Computed values

## 4H-silicon carbide, ruthenium at the silicon position, on the hexagonal site of Si, net spin 1 μB at charge +1 and 0 μB at charge 0
r²SCAN results
mass-weighted displacement ΔQ between the charge states (+1/0): 0.48 amu^½ Å
largest displacement of an atom between the charge states (+1/0): 0.04 Å

## InAl7N8 (space group Cm), lithium at the indium position, an ordered alloy
DD-RSH-CAM results
distance from the Li atom to its nearest neighbour, N (charge +4): 1.85 Å
displacement of the Li atom from the lattice site (charge +4): 1.05 Å
distance from the Li atom to its nearest neighbour, N (charge +1): 1.88 Å
displacement of the Li atom from the lattice site (charge +1): 0.12 Å
distance from the Li atom to its nearest neighbour, N (charge 0): 1.86 Å
displacement of the Li atom from the lattice site (charge 0): 0.22 Å

## alpha-cristobalite SiO2 (101) surface, single silanol coverage 4.9 /nm², reaction O-VO(OiPr)2* + H2O → O-V(OH)2(OiPr)2* (addition across a double bond; following O-H* + VO(OiPr)3 → O-VO(OiPr)2* + iPrOH; the grafted V is bonded to one O of the surface), 1.63 nm² cell
transition-state theory on r2SCAN+rVV10 results
remark: not checked against measurements; a higher saddle may lie on the way
log10 of the rate constant of crossing the barrier in s⁻¹ (from the adsorbed state, 300 °C): 4.0
log10 of the rate constant of crossing the barrier in s⁻¹ (from the adsorbed state, 400 °C): 5.1

## Si-Si bond cleavage in Si(SiH3)(OH)2-SiH3 (a cluster model of silicon) by HF in aqueous solution, 6 further explicit waters, etchant at 1 mol/L, associative path
PBE0-D3(BJ)/SMD//B3LYP-D4 results
remark: this method missed its lab check; rough, as its top isn't a saddle
Gibbs energy barrier at 25 °C (largest rise from the reactants or any minimum reached first): 69.2 kJ/mol
log10 of the Eyring rate per bond in s⁻¹ (25 °C, 1 mol/L of etchant): 0.7